In6GaP2Sb5 in #160, at a pressure of 6 GPa; PET-OMat-S (machine-learned potential); volume 29 Å³ per atom
ordered MgHfSb0.5As0.5 in #63, +0.5% biaxial strain parallel to (001); DFT-HSE06; volume 22 Å³ per atom
Ag2ScAsSe4 in #74; PET-MAD-S 1.6 (machine-learned potential) (remark: without LO-TO splitting); top zone-centre optical mode 249 cm^-1
C2H6Br2SSe in #14, at a pressure of 1.5 GPa; HSE06+D3(BJ); calculated bandgap 3.4 eV
LiNO3 in #167, under uniaxial strain of +1% in the [1-100] direction; DFT-PBEsol (remark: doubtful); hole effective mass mh* harmonically averaged over directions 3.501 m_e
Cu3Bi in #166; DFT-r2SCAN; calculated bandgap 0.0 eV
KBa2O6I in Fm-3m; DFT-HSE06 (remark: doubtful); hole effective mass mh* harmonically averaged over directions 2.405 m_e
SrCaFeGeO6 in #129; DFT-r2SCAN; formation enthalpy -2.4 eV atom⁻¹
Na2SiMoN4 in #82, +4.5% biaxial strain parallel to (001); vdW-DF-C09; volume 14 Å³ per atom
Ni3In2Te2 in #12, +1.5% biaxial strain parallel to (100); DFT-HSE06; DOS near EF (about ±0.2 eV) 0.318 states/eV per atom
AgH4WNS4 in #82; r2SCAN+D3(BJ); median optical transition energy 5.000 eV
MoRh in P4/mmm, -0.8% biaxial strain in the (001) plane; MN12-SX; calculated bandgap 0.0 eV; vs measured: unstrained MoRh (phase not stated): band gap 0 eV (a metal, no gap)
C20F14N4 in #2, at a pressure of 3 GPa; WC (remark: doubtful); hole effective mass mh* harmonically averaged over directions 5.990 m_e
Y3PbC in Pm-3m; DFT-r2SCAN; lattice constant a 4.908 Å; calculated density 6.825 g/cm3; average nearest-neighbor distance 2.657 Å; shortest Y nearest-neighbour distance 2.454 Å; first-shell Y bond distance (max.) 2.454 Å
ordered K0.5Rb0.5UO3 in #225; DFT-PBEsol; strong optical absorption onset E_onset at 10 μm⁻¹ 3.136 eV; reflectance R at λ = 589 nm 17.34 %; index of refraction at 589 nm 2.427; absorption index k at 589 nm 0.002; index of refraction at 193 nm 1.829; absorption index k at 193 nm 1.170
BaSrCrSnO6 in #216, +3% biaxial strain parallel to (001); DFT-r2SCAN; magnetic moment 0.2 μ_B/atom